DFT results

crystal  symmetry  case  theory  remark  result
distrontium copper trioxide (Sr$_2$CuO$_3$)  Immm  -1.5% uniaxial strain along [010]  revTPSS  -  N(E) within ~0.2 eV of E$_F$ 0.121 states/eV per atom
lead zirconate titanate 50/50 (Pb$_2$ZrTiO$_6$)  P4/mmm  started as P4/mmm  SevenNet-l3i5 (machine-learned potential)  -  average volume per atom 13.7 Å³ per atom
BiPS$_3$  -  2D sheet  HSE06@PBE  -  theoretical energy gap 1.45 eV
vanadium mononitride (VN)  P6$_3$/mmc  +1% biaxial strain in the (0001) plane  r²SCAN  -  N(E) within ~0.2 eV of E$_F$ 0.345 states/eV per atom; mean magnitude of the group velocity on the Fermi surface 2.871 10⁵ m/s; E$_{strained}$ − E$_{unstrained}$ 3.867 meV atom⁻¹; average in-plane stress (σ$_{xx}$ + σ$_{yy}$)/2 (tensile > 0) 7.511 GPa
TaNb$_5$N$_6$  Cm  -1.5% biaxial strain in the (001) plane  PET-OMAD-S (machine-learned potential)  -  E$_{strained}$ − E$_{unstrained}$ 8.781 meV atom⁻¹; average in-plane stress (σ$_{xx}$ + σ$_{yy}$)/2 (tensile > 0) -9.175 GPa
Ge2Ga2Se5  P-3m1  at 2 GPa  rev-vdW-DF2  -  theoretical energy gap 0.00 eV
barium aluminum tantalate (Ba$_2$AlTaO$_6$)  Fm-3m  -  GW (G₀W₀@PBE)  -  theoretical energy gap 5.23 eV
Ba$_2$TiSnO$_6$  Pmm2  +1.2% biaxial strain in the (100) plane  GGA-PBE  -  E$_{strained}$ − E$_{unstrained}$ 2.662 meV atom⁻¹; average in-plane stress (σ$_{xx}$ + σ$_{yy}$)/2 (tensile > 0) 2.675 GPa
CuAu-ordered GaAlN2  P-4m2  -  PBE0@PBE  -  theoretical energy gap 4.60 eV
AgGaSi  F-43m  -  GGA-PBE  -  N(E) within ~0.2 eV of E$_F$ 0.295 states/eV per atom; mean magnitude of the group velocity on the Fermi surface 9.256 10⁵ m/s; C11 82.53 GPa; C12 63.63 GPa; C44 0.11 GPa; polycrystalline shear modulus in the Voigt-Reuss-Hill approximation 3.54 GPa
Al2PAs  R3m  -  GGA-PBE  -  heat of formation -0.55 eV per atom
CaAl2HfO6  Imm2  -  GLLB-SC  -  electron effective mass m* 1.29 mₑ
HfZrGe$_2$O$_8$  C2/m  -  SevenNet-0 (machine-learned potential)  -  heat of formation -2.37 eV per atom
Ru$_7$Pt  P4/mmm  -  DFT-LDA  -  average volume per atom 13.8 Å³ per atom
niobia (Nb$_2$O$_5$)  Pbam  +1.5% biaxial strain in the (010) plane  GGA-PBE  doubtful  directional harmonic mean hole mass ⟨1/m$_h$*⟩⁻¹ 5.657 mₑ
LiGaSiO4  C2/m  -  r²SCAN  -  electron effective mass m* 0.42 mₑ